Q: What does r²SCAN+D3(BJ) give for monoclinic F₂Li₂O₆SeTe [Cm, no. 8]?
A: The formation energy is -1.41 eV atom⁻¹.

Q: What does MACE-MPA-0 (machine-learned potential) give for cubic magnesium dioxide (uniaxial [001] strain of -1.5%)?
A: The volume is 9.8 A^3/atom.

Q: What does DFT (PBEsol) give for LaCu2Al3 [P6/mmm]?
A: The K_0 is 99 GPa.

Q: What does MACE-MPA-0 (machine-learned potential) give for monoclinic CoMg₃Ni₂Pt₆ [C2/m, no. 12]?
A: The K_0 is 163 GPa.

Task: estimate the r²SCAN+D3(BJ)-ATM+SOC result for trigonal GeS₂Y₃ [P-3m1, no. 164].
Answer: formation energy -1.97 eV atom⁻¹

Q: What does r²SCAN+D3(BJ) give for orthorhombic Al₂Ga₃P₃Sb₂ [Imm2, no. 44] (-3% (001) biaxial strain)?
A: The volume is 22.4 A^3/atom.

Q: What does DFT (PBEsol) give for ScAg2Ga2 [I4/mmm] (remark: doubtful: the cell is unstable against strain in DFT)?
A: The c11 is 60.42 GPa, the c12 is 140.2 GPa, the c13 is 86.86 GPa, the c33 is 136.9 GPa and the c44 is 26.98 GPa.

Task: estimate the DFT (PBEsol) result for orthorhombic Ag₃Ba₄LiP₄ [Imm2, no. 44].
Answer: formation energy -0.83 eV atom⁻¹

Task: estimate the BLYP result for hexagonal AgAlZr [P-6m2, no. 187] (uniaxial [0001] strain of -1.5%).
Answer: volume 19.7 A^3/atom

Q: What does r2SCAN meta-GGA give for tetragonal GaKS₄Sn [I-4, no. 82] (-1.5% (001) biaxial strain)?
A: The strain energy per atom is 1.749 meV atom⁻¹ and the mean in-plane stress (negative in compression) is -0.655 GPa.

Q: What does BEEF-vdW give for CaMgAu2Zn [F222]?
A: The volume is 22.2 A^3/atom.

Q: What does r2SCAN meta-GGA give for tetragonal Al₄CuW [I4/mmm, no. 139]?
A: The basal-plane resistivity due to electron-phonon scattering at 300 K is 10.28 uOhm cm, the c-axis resistivity due to electron-phonon scattering at 300 K is 9.638 uOhm cm, the dimensionless electron–phonon coupling λ_el-ph is 0.171 and the mean free path of electrons at 300 K is 25.72 nm.

Q: What does DFT (PBEsol) give for rhombohedral HgMgSe₅Zn₃ [R3m, no. 160]?
A: The formation energy is -0.66 eV atom⁻¹.

Task: estimate the r2SCAN meta-GGA result for tetragonal Ga₂TaTi₄V [I4/mmm, no. 139] (under biaxial strain of +2% in the (001) plane, other dimensions fixed).
Answer: N(E) within ~0.2 eV of E_F 0.958 states/eV per atom, spin polarization near the Fermi level -19.86 %, largest local magnetic moment (spin contribution) 2.209 Bohr magnetons, strain energy per atom 9.846 meV atom⁻¹ and mean in-plane stress (negative in compression) 4.789 GPa

Q: What does r2SCAN meta-GGA give for Na2PbS2 [P-3m1]?
A: The calculated band gap is 2.04 eV.

Q: What does DFT (PBEsol) give for orthorhombic Al₂Mo [Pmmn, no. 59]?
A: The ρλ figure of merit for c-axis transport is 76.59 10⁻¹⁶ Ω m².

Task: estimate the DFT (PBEsol) result for orthorhombic AgNb₅ [Cmmm, no. 65] (uniaxial [100] strain of +3%).
Answer: lowest zone-centre optic mode frequency (negative when imaginary) 89.89 cm-1

Task: estimate the DFT (PBEsol) result for Ga3Al4P6As [R3m].
Answer: harmonic mean of the directional hole effective masses 0.270 m₀, Voigt–Reuss–Hill shear modulus 47.33 GPa, Young's modulus E in the Hill approximation 119.5 GPa, c11 156.0 GPa and c12 52.60 GPa

Q: What does DFT (PBEsol) give for rhombohedral Cd₅SeTe₄ [R3m, no. 160] (-1% (0001) biaxial strain)?
A: The strain energy per atom is 1.537 meV atom⁻¹ and the mean in-plane stress (negative in compression) is -0.753 GPa.

Q: What does DFT (PBEsol) give for tetragonal Ga₂GeMgN₄ [I-42m, no. 121] (uniaxial [001] strain of -1.5%)?
A: The strain energy per atom is 0.992 meV atom⁻¹ and the uniaxial normal stress (compression negative) is -1.728 GPa.

Task: estimate the HSEsol result for tetragonal LaRu₂Sb₂ [I4/mmm, no. 139].
Answer: N(E) within ~0.2 eV of E_F 0.319 states/eV per atom

Task: estimate the r²SCAN+rVV10 result for monoclinic SSe₃Te₄W₄ [Pm, no. 6].
Answer: theoretical density 9.168 g/cm³, mean nearest-neighbour (NN) spacing 2.569 Å, lattice parameter a 5.890 Å, cell parameter along the b axis 3.401 Å, c-axis length 13.84 Å and conventional-cell β 98.17 degrees

Task: estimate the DFT (PBEsol) result for Pd4Cu2InSn [Cmmm].
Answer: K_0 166 GPa

Q: What does HSE06 hybrid DFT give for tetragonal Cd₄Co [I4/m, no. 87] (+2.25% (001) biaxial strain)?
A: The volume is 19.5 A^3/atom.

Task: estimate the DFT (PBEsol) result for tetragonal ClLi₂NaSe [I4mm, no. 107].
Answer: calculated lowest direct bandgap 2.676 eV

Task: estimate the r²SCAN+D4 result for rhombohedral BiBr₆CsLi₂ [R-3, no. 148].
Answer: formation energy -1.61 eV atom⁻¹

Q: What does HSE06 hybrid DFT give for Hf2AlN3 [Immm] (on the lattice of Hf2ZrN3)?
A: The calculated band gap is 0.00 eV.

Task: estimate the r2SCAN meta-GGA result for rhombohedral Pb₃Si₂ [R-3m, no. 166].
Answer: volume 32.2 A^3/atom

Q: What does PET-MAD-S 1.6 (machine-learned potential) give for tetragonal C₄HfNbTi₂ [P4mm, no. 99]?
A: The Voigt–Reuss–Hill shear modulus is 181.2 GPa, the Young's modulus E in the Hill approximation is 435.3 GPa, the c11 is 483.9 GPa, the c12 is 153.1 GPa, the c13 is 92.34 GPa and the c33 is 541.8 GPa.

Q: What does DFT (PBEsol) give for tetragonal Cu₄HfMg₂Zr [P4/mmm, no. 123]?
A: The K_0 is 114 GPa.

Q: What does DFT (PBEsol) give for orthorhombic NiRu [Pmmn, no. 59]?
A: The N(E) within ~0.2 eV of E_F is 1.081 states/eV per atom, the mean magnitude of the group velocity on the Fermi surface is 3.424 10⁵ m/s, the intraband plasma frequency ω_p (isotropic average) is 6.046 eV and the direction-averaged ρλ is 5.811 10⁻¹⁶ Ω m².

Task: estimate the vdW-DF-cx result for monoclinic Br₂H₃IS₃Th₃ [Cm, no. 8] (remark: doubtful: it includes the strain energy of another functional's geometry).
Answer: formation energy -1.61 eV atom⁻¹